Computed values

According to r2SCAN meta-GGA, Hg2 Pb1 S1 Te3 Zn1 (Pmm2) has a calculated density of 6.702 g cm⁻³, a mean distance to the closest neighbouring atom of 2.663 angstrom, an a of 4.590 angstrom, a lattice parameter b of 9.065 angstrom, a lattice constant c of 6.482 angstrom and an average distance from Te to its 4 nearest neighbors of 2.837 angstrom.
According to r2SCAN meta-GGA, Nb2 Zr1 (Fmmm) has a calculated density of 7.771 g cm⁻³, a mean distance to the closest neighbouring atom of 2.861 angstrom and an average distance from Zr to its 14 nearest neighbors of 3.177 angstrom.
According to r2SCAN meta-GGA, Al3 As2 Li1 Se2 (P-4m2) has a calculated density of 3.575 g cm⁻³, a mean distance to the closest neighbouring atom of 2.448 angstrom, an a of 3.973 angstrom, a lattice constant c of 11.64 angstrom and an average Li-site bond length (4 nearest neighbors) of 2.532 angstrom.
According to r2SCAN meta-GGA, ordered Cs0.5Na0.5CdP (P-3m1) has a calculated density of 4.543 g cm⁻³, a mean distance to the closest neighbouring atom of 2.857 angstrom, an a of 4.417 angstrom, a lattice constant c of 9.575 angstrom and an average Na-site bond length (12 nearest neighbors) of 3.174 angstrom.
According to r2SCAN+rVV10, Br3 Cl1 K1 O1 V1 (P1) has a calculated density of 3.616 g cm⁻³, a mean distance to the closest neighbouring atom of 2.274 angstrom, a lattice parameter b of 6.549 angstrom and an average K-site bond length (14 nearest neighbors) of 3.555 angstrom.
At the DFT (PBEsol) level, Ag1 S1 Sb1 (Pmn21) shows a calculated density of 6.452 g cm⁻³, a mean distance to the closest neighbouring atom of 2.482 angstrom, an a of 3.799 angstrom, a lattice parameter b of 5.406 angstrom, a lattice constant c of 6.558 angstrom and an average Ag-site bond length (6 nearest neighbors) of 2.702 angstrom.
At the r2SCAN meta-GGA level, Sr3CaRh6Mg2 (R3m) shows a calculated density of 6.816 g cm⁻³, a mean distance to the closest neighbouring atom of 2.828 angstrom, an a of 5.648 angstrom, a lattice constant c of 25.63 angstrom, an average distance from Ca to its 16 nearest neighbors of 3.254 angstrom and an average distance from Sr to its 16 nearest neighbors of 3.272 angstrom.
At the r2SCAN meta-GGA level, Cd6 S1 Se2 Te3 (Pm) shows a calculated density of 5.527 g cm⁻³, a mean distance to the closest neighbouring atom of 2.667 angstrom, an a of 7.703 angstrom, a lattice parameter b of 4.464 angstrom, a lattice constant c of 10.90 angstrom and a β angle of the conventional unit cell of 90.36 deg.
At the r2SCAN meta-GGA level, Nb1 Ru1 Si1 (P-6m2) shows a calculated density of 8.322 g cm⁻³, a mean distance to the closest neighbouring atom of 2.555 angstrom, an a of 4.192 angstrom, a lattice constant c of 2.912 angstrom and an average Si-site bond length (3 nearest neighbors) of 2.420 angstrom.
According to r2SCAN meta-GGA, V3N2 (R-3c) has a calculated density of 6.182 g cm⁻³, a mean distance to the closest neighbouring atom of 1.963 angstrom, an a of 4.858 angstrom, a lattice constant c of 14.26 angstrom and an average V-site bond length (4 nearest neighbors) of 2.002 angstrom.
At the r2SCAN meta-GGA level, CsCl-type FeSi (+3% isotropic strain within the (001) plane) shows a calculated density of 6.582 g cm⁻³, a mean distance to the closest neighbouring atom of 2.397 angstrom, a shortest bond length from Si to its first coordination sphere of 2.397 angstrom, a longest Si bond length in the first coordination shell of 2.397 angstrom and an out-of-plane strain normal to (001) of -1.511 %. Measurements on unstrained FeSi (P213) find a density of 6.1 g/cm³.
At the r2SCAN meta-GGA level, Zr2PdCu (P4/mmm) shows a calculated density of 8.176 g cm⁻³, a mean distance to the closest neighbouring atom of 2.841 angstrom, an a of 3.333 angstrom, a lattice constant c of 6.442 angstrom and an average Zr-site bond length (8 nearest neighbors) of 2.855 angstrom.
At the r2SCAN meta-GGA level, Y2BiSbSe6 (Pm) shows a calculated density of 6.006 g cm⁻³, a mean distance to the closest neighbouring atom of 2.787 angstrom, an a of 7.802 angstrom, a lattice parameter b of 4.201 angstrom, a lattice constant c of 8.300 angstrom and a β angle of the conventional unit cell of 93.30 deg.
According to r2SCAN meta-GGA, full-Heusler HfRu2Sn has a calculated density of 12.65 g cm⁻³, a mean distance to the closest neighbouring atom of 2.771 angstrom, an a of 6.400 angstrom and an average Hf-site bond length (8 nearest neighbors) of 2.771 angstrom.
At the r2SCAN meta-GGA level, Si1 Ta1 Zr1 (P4/nmm) shows a calculated density of 9.159 g cm⁻³, a mean distance to the closest neighbouring atom of 2.744 angstrom, an a of 3.829 angstrom, a lattice constant c of 7.427 angstrom and an average Zr-site bond length (5 nearest neighbors) of 2.814 angstrom.
According to DFT (PBEsol), Mn3 N1 (P6322) (remark: not the ground state) has a calculated density of 7.913 g cm⁻³, a mean distance to the closest neighbouring atom of 1.868 angstrom, an a of 4.511 angstrom, a lattice constant c of 4.259 angstrom and an average Mn-site bond length (2 nearest neighbors) of 1.868 angstrom.